DFT results

Formula, Space group, Case, Functional, Computed band gap [eV], expt.
ordered Mg0.5Zn0.5O, "P3m1, no. 156", -, PBEsol, 1.82, "Mg0.5Zn0.5O (alloy): band gap 4.5 eV (film, metastable solid solution)"
magnesium lanthanum oxide MgLa2O4, "I4/mmm, no. 139", "uniaxial strain ∥ [110]: +2.4%, transverse dimensions constant", PBE, 2.57, -